Computed values

At the PBEsol level, the (1 1 0) face of tetragonal Hf₃Mg₅ in P4/mmm, no. 123 (film 8.8 angstroms in thickness) shows a calculated band gap of 0.00 eV.
At the HSE06 level, a neutral missing Se atom (next to 4 Pb and 2 Sn) in orthorhombic SnPb₃Se₃Te in Amm2, no. 38 (32-atom supercell, referenced to the pure elements) (remark: doubtful: it includes the strain energy of another functional's geometry) shows a formation energy of 2.39 eV.
According to BLYP, a 2D form of PtZrSSe₃ (remark: doubtful) has an electron affinity of 4.64 eV.
According to HSE06, Ga incorporated on the Si sublattice (next to 1 Ge, 4 Mo, 4 Si and 1 W) in orthorhombic MoW₂Ge₃Si₃ in Fmm2, no. 42 (substituted fraction x = 1/12) has a density of states within about 0.4 eV of the Fermi level of 0.151 states/eV per atom.
At the HSE06 level, a neutral F interstitial in SrMoF6 in P312 (24-atom cell) shows a calculated widest gap near the Fermi level of 2.217 eV, a calculated gap between filled and empty levels of 0.454 eV, a net spin moment of the cell of 5 μB and a largest spin moment on one atom of 1.262 μB.
At the HSE06+D3(BJ) level, P incorporated on the Te sublattice (site 3 of 4) in monoclinic BiTe₂ in C2/m, no. 12 (substituted fraction x = 1/24) (remark: doubtful: the cell isn't fully relaxed) shows a calculated widest gap near the Fermi level of 0.595 eV and a calculated gap between filled and empty levels of 0.000 eV.
At the r2SCAN level, TaNb2Ge2 in P4/mbm shows a calculated band gap of 0.00 eV.
At the PBEsol level, Pt incorporated on the Pd sublattice (next to 10 Pd and 2 V) in tetragonal Pd₈V in I4/mmm, no. 139 (substituted fraction x = 1/24) shows a density of states within about 0.4 eV of the Fermi level of 1.032 states/eV per atom.
At the r²SCAN+rVV10 level, W incorporated on the Mo sublattice (4-fold site) in rhombohedral CoRuMoSi₃ in R3m, no. 160 (substituted fraction x = 1/6) shows a substitution energy of 0.34 eV.
According to MS1, the (10-10) face of trigonal Ag₃Pd₂Mg₄ in P-3m1, no. 164 (film 15.6 angstroms in thickness) has a density of states within about 0.2 eV of the Fermi level of 0.371 states/eV per atom.
At the r²SCAN-L level, tetragonal TiZrAs in I4/mmm, no. 139 shows a density of states within about 0.2 eV of the Fermi level of 0.533 states/eV per atom.
According to PBEsol, Al2B3P4As in R3m has a lowest optical phonon at the zone centre (negative if imaginary) of 71.30 cm⁻¹.
According to LDA, a neutral missing Sb atom in a sheet of SbAsO₃ (30 atoms/cell) has a calculated widest gap near the Fermi level of 2.654 eV and a calculated gap between filled and empty levels of 0.564 eV.
According to r2SCAN, Ru incorporated on the Cd sublattice in rhombohedral cadmium cyanamide (CdCN₂) in R-3m, no. 166 (substituted fraction x = 1/8) has a substitution energy of 1.94 eV.
According to r2SCAN, Zr incorporated on the Hg sublattice in zinc blende mercury telluride (substituted fraction x = 1/16) (remark: doubtful: the moment doesn't fit the electron count, so bands are partly filled on this k-mesh) has a net spin moment of the cell of 1.75 μB and a largest spin moment on one atom of 0.831 μB.
According to r2SCAN, the (11-20) surface of In2Ga2N3As in P3m1 (3.5 Å film) has an ionization energy of 5.58 eV.
At the PBEsol level, the (0 0 1) face of cubic Ga₄Cu₄Ca₃ in I-43m, no. 217 (film 11.1 angstroms in thickness) shows a density of states within about 0.2 eV of the Fermi level of 0.670 states/eV per atom.
At the HSE06 level, Fe incorporated on the Zn sublattice in tetragonal Zn₄Zr₃Se in I4/mcm, no. 140 (substituted fraction x = 1/16) (remark: doubtful) shows a net spin moment of the cell of 1.161 μB.
At the HSE06 level, the (1 1 0) face of tetragonal Hf₄C₃N in P4/mmm, no. 123 (film 4.6 angstroms in thickness) shows a calculated band gap of 0.00 eV.
At the r2SCAN level, a neutral missing Si atom (site 1 of 3) in tetragonal Ni₃RhLa₂Si₄ in P-4m2, no. 115 (30 atoms/cell) shows a mean outward shift of the defect site's first shell of neighbours of 0.047 Å and a largest shift of a host atom of 0.115 Å.
According to SevenNet-l3i5 (machine-learned potential), cubic NbTa₃Ag₄O₁₂ in Im-3m, no. 229 has an elastic Debye temperature of 449.6 K.
At the HSE06 level, monoclinic Cd₄Mg₂Se₃S₂Te in Cm, no. 8 shows a mean distance from Se to its 4 nearest neighbours of 2.644 Å and a mean distance from S to its 4 nearest neighbours of 2.543 Å.
At the SCAN level, a 2D form of calcium hydride iodide (CaHI) shows an electron affinity of 2.47 eV.
At the r2SCAN level, the (10-11) surface of hexagonal diamond Si in P63/mmc (7.3 Å film, hydrogen-capped) shows a surface energy relative to the bulk and H2 molecules of 0.316 J/m².